Computed values

crystal; case; method; minimum P-Ir distance from the solute [Å]; Bader charge of the phosphorus solute [e]; V_Voronoi of the P solute [Å3]
P in the symmetric tilt Σ3(112)/[1-10] GB of fcc Ir; most stable site, one solute atom per 0.72 nm²; r2SCAN; 2.20; 0.43; 10.8